gas-phase ligand exchange Nb((CH3)3CN)(N(CH3)2)3 + Al(CH3)2Cl → Nb((CH3)3CN)(N(CH3)2)2Cl + Al(N(CH3)2)(CH3)2
functional: ωB97X-D3(BJ)
ΔSr(T = 298 K, P = 1 bar): -0.2 J/(mol K)
ΔZPVE from reactants to products: 3.1 kJ/mol

gas-phase reaction between Sb(N(CH3)2)3 and Al(CH3)3 that forms Sb(N(CH3)2)2(CH3) and Al(N(CH3)2)(CH3)2
functional: ωB97X-D3(BJ)
ΔSr(T = 298 K, P = 1 bar): 6.1 J/(mol K)
ΔZPVE from reactants to products: 5.3 kJ/mol

the gas-phase abstraction MoI4 + CH3 → MoI3 + CH3I
functional: ωB97X-D3(BJ)
ΔSr(T = 298 K, P = 1 bar): 23.5 J/(mol K)
ΔZPVE from reactants to products: 16.6 kJ/mol

homogeneous gas-phase protolytic reaction between SiH2I2 and (CH3)3CNH2 producing SiHI2NHC(CH3)3 and H2
functional: ωB97X-D3(BJ)
ΔSr(T = 298 K, P = 1 bar): -55.0 J/(mol K)
ΔZPVE from reactants to products: -19.1 kJ/mol

vapor-phase ligand metathesis of WH(O)F3 with BH3 giving WH2(O)F2 and BH2F
functional: ωB97X-D3(BJ)
ΔSr(T = 298 K, P = 1 bar): 18.4 J/(mol K)
ΔZPVE from reactants to products: 4.4 kJ/mol

gas-phase reaction Mo(cyclo[CH2CHCHCHCHCHCH])(CO)2 + Si(CH3)(OSiH3)3 → Mo(cyclo[CH2CHCHCHCHCHCH])(Si(OSiH3)3)(CH3)(CO)2, second reactant: a molecular model of a methyl; surface modeled: a low-k organosilicate
functional: ωB97X-D3(BJ)
remark: the path may end in a higher isomer of the product
ΔSr(T = 298 K, P = 1 bar): -204.6 J/(mol K)
ΔZPVE from reactants to products: 6.0 kJ/mol

homogeneous gas-phase protolytic reaction between Si(CH3)2(NH2)2 and NH3 producing Si(CH3)(NH2)3 and CH4
functional: ωB97X-D3(BJ)
ΔSr(T = 298 K, P = 1 bar): -13.8 J/(mol K)
ΔZPVE from reactants to products: 1.2 kJ/mol

the gas-phase reaction Ti(OMe)3(OEt) → Ti(OMe)3 + OEt
functional: PBE0-D3(BJ)
remark: not checked against measurements
reaction entropy change at 298 K, 1 bar: 196 J/(mol K)

gas-phase reaction Rh(Me-amd)(CO) + H2S → RhH(Me-amd)(SH)(CO), Me-amd: N,N'-dimethylacetamidinate
functional: ωB97X-D3(BJ)
ΔSr(T = 298 K, P = 1 bar): -155.2 J/(mol K)
ΔZPVE from reactants to products: 7.8 kJ/mol

gas-phase abstraction Ru(C2H5)Cp(CO)2 + O → Ru(CH3CH)Cp(CO)2 + OH
functional: ωB97X-D3(BJ)
ΔSr(T = 298 K, P = 1 bar): 36.5 J/(mol K)
ΔZPVE from reactants to products: -15.7 kJ/mol

homogeneous gas-phase protolytic reaction between W(CH3O)2Cl3 and CH3OH producing W(CH3O)3Cl2 and HCl
functional: ωB97X-D3(BJ)
ΔSr(T = 298 K, P = 1 bar): -20.1 J/(mol K)
ΔZPVE from reactants to products: -10.1 kJ/mol

the gas-phase protolysis Sc(OH)2Br + H2O → Sc(OH)3 + HBr
functional: ωB97X-D3(BJ)
remark: a structure keeps a stray imaginary mode
ΔSr(T = 298 K, P = 1 bar): -4.6 J/(mol K)
ΔZPVE from reactants to products: -10.7 kJ/mol